Simulation summary

Au6Ag15Zn10Ni2 in P1 (far pair) was studied in r²SCAN, where its shortest distance between the two Ni atoms equals 4.831 Å. Within HISS, a rhombohedral MgO3Zr(11-20) slab in R-3 (8.0 Å thick film) is found to have a calculated band gap of 5.74 eV. Within HSE, triclinic Cd3Cl8K3O in P1 (near pair) (remark: doubtful) is found to have a calculated widest gap near the Fermi level of 2.065 eV. Within r²SCAN, monoclinic As3Pd2Sr3 in P2_1/m is found to have a density of states within about 0.4 eV of the Fermi level of 0.349 states/eV per atom. A Rh_Nb center in beta-CNb2 in P-31m (substituted fraction x = 1/18) was studied in SevenNet-l3i5 (machine-learned potential), where its substitution energy equals 1.19 eV. Within LDA, a (111) thin film of Ru3V (~9 Å thick, outermost Ru replaced by Ni) is found to have a work function of 4.61 eV. a tetragonal Hf2O6Ti(001) slab in P4_2/mnm (18.7 Å thick film) was studied in LDA, where its ionization energy equals 5.08 eV. Within HSE, a Sb_Te center (next to 4 Cd) in trigonal ordered Cd0.75Hg0.25Se0.25Te0.75 in P3m1 (substituted fraction x = 1/12) (remark: doubtful: it includes the strain energy of another functional's geometry) is found to have a substitution energy of 1.93 eV. Within PBEsol+DMFT, a monoclinic Ag2Cr2S6Sb(010) slab in C2/m (10.7 Å thick film) is found to have a calculated band gap of 0.00 eV. Within GW (G0W0@r²SCAN), monoclinic ordered MoS0.5Se0.5Te in C2/m is found to have a calculated smallest direct gap of 1.551 eV. A neutral Cl-on-Br antisite in Tl2WCl4Br2 in C2/m (36-atom cell) was studied in r²SCAN, where its density of states within about 0.4 eV of the Fermi level equals 0.797 states/eV per atom. a tetragonal In2SSn(110) slab in I-42d (4.4 Å thick film) was studied in HSE, where its electron affinity equals 3.45 eV. Within rev-vdW-DF2, beta-W-type InNb3 is found to have a density of states within about 0.4 eV of the Fermi level of 1.355 states/eV per atom. Within MACE-MPA-0 (machine-learned potential), orthorhombic MoTa3W5 in Imm2 is found to have an energy of formation of -0.10 eV/atom. Within GGA-PBEsol, monoclinic ordered In0.7Ga0.1Al0.2P0.8Sb0.2 in Pm is found to have a volume of 25.5 Å³/atom. The (010) surface of CaPb2Te3 in Immm (12.8 Å film) was studied in GGA-PBEsol, where its ionization energy equals 4.52 eV.